{"formula": "NaGeNbO5", "sg": "P2_1/c, No. 14", "xc": "DFT-r2SCAN", "single-axis rms displacement u_rms (Na, 298 K) [Å]": 0.140, "single-axis rms displacement u_rms (Ge, 298 K) [Å]": 0.070, "single-axis rms displacement u_rms (Nb, 298 K) [Å]": 0.069, "single-axis rms displacement u_rms (O, 298 K) [Å]": 0.095}
{"formula": "La2B4O9", "sg": "P-1, No. 2", "xc": "DFT-r2SCAN", "single-axis rms displacement u_rms (La, 298 K) [Å]": 0.064, "single-axis rms displacement u_rms (B, 298 K) [Å]": 0.067, "single-axis rms displacement u_rms (O, 298 K) [Å]": 0.074}
{"formula": "Sr2CoRuO6", "sg": "C2/m, No. 12", "xc": "r²SCAN+U", "single-axis rms displacement u_rms (Sr, 298 K) [Å]": 0.083, "single-axis rms displacement u_rms (Co, 298 K) [Å]": 0.064, "single-axis rms displacement u_rms (Ru, 298 K) [Å]": 0.053, "single-axis rms displacement u_rms (O, 298 K) [Å]": 0.091}
{"formula": "MgV4O9", "sg": "P4/n, No. 85", "xc": "r²SCAN+U", "single-axis rms displacement u_rms (Mg, 298 K) [Å]": 0.108, "single-axis rms displacement u_rms (V, 298 K) [Å]": 0.071, "single-axis rms displacement u_rms (O, 298 K) [Å]": 0.097}
{"formula": "MoSeS (molybdenum sulfide selenide)", "sg": "P-6m2, No. 187", "xc": "r²SCAN+rVV10", "single-axis rms displacement u_rms (Mo, 298 K) [Å]": 0.066, "single-axis rms displacement u_rms (Se, 298 K) [Å]": 0.074, "single-axis rms displacement u_rms (S, 298 K) [Å]": 0.077}
{"formula": "CoO2", "sg": "C2/m", "xc": "r²SCAN+U+rVV10", "single-axis rms displacement u_rms (Co, 298 K) [Å]": 0.069, "single-axis rms displacement u_rms (O, 298 K) [Å]": 0.079}
{"formula": "CsNi(CN)2Br", "sg": "I4/mmm", "xc": "DFT-r2SCAN", "single-axis rms displacement u_rms (Cs, 298 K) [Å]": 0.241, "single-axis rms displacement u_rms (Ni, 298 K) [Å]": 0.115, "single-axis rms displacement u_rms (C, 298 K) [Å]": 0.125, "single-axis rms displacement u_rms (N, 298 K) [Å]": 0.141, "single-axis rms displacement u_rms (Br, 298 K) [Å]": 0.150}
{"formula": "RbC2O2", "sg": "C2/m, No. 12", "xc": "DFT-r2SCAN", "single-axis rms displacement u_rms (Rb, 298 K) [Å]": 0.159, "single-axis rms displacement u_rms (C, 298 K) [Å]": 0.144, "single-axis rms displacement u_rms (O, 298 K) [Å]": 0.170}
{"formula": "Sr6ScCr(BO3)6", "sg": "R-3", "xc": "r²SCAN+U", "single-axis rms displacement u_rms (Sr, 298 K) [Å]": 0.081, "single-axis rms displacement u_rms (Sc, 298 K) [Å]": 0.069, "single-axis rms displacement u_rms (Cr, 298 K) [Å]": 0.063, "single-axis rms displacement u_rms (B, 298 K) [Å]": 0.074, "single-axis rms displacement u_rms (O, 298 K) [Å]": 0.086}
{"formula": "Ca2HfZrN4", "sg": "P2/m, No. 10", "xc": "DFT-r2SCAN", "single-axis rms displacement u_rms (Ca, 298 K) [Å]": 0.064, "single-axis rms displacement u_rms (Hf, 298 K) [Å]": 0.058, "single-axis rms displacement u_rms (Zr, 298 K) [Å]": 0.058, "single-axis rms displacement u_rms (N, 298 K) [Å]": 0.065}
{"formula": "In2MoSbO8", "sg": "Cmmm", "xc": "r²SCAN+U", "single-axis rms displacement u_rms (In, 298 K) [Å]": 0.062, "single-axis rms displacement u_rms (Mo, 298 K) [Å]": 0.057, "single-axis rms displacement u_rms (Sb, 298 K) [Å]": 0.055, "single-axis rms displacement u_rms (O, 298 K) [Å]": 0.077}
{"formula": "MnPS3 (manganese phosphorus trisulfide)", "sg": "P-31m, No. 162", "xc": "r²SCAN+rVV10", "single-axis rms displacement u_rms (Mn, 298 K) [Å]": 0.123, "single-axis rms displacement u_rms (P, 298 K) [Å]": 0.095, "single-axis rms displacement u_rms (S, 298 K) [Å]": 0.108}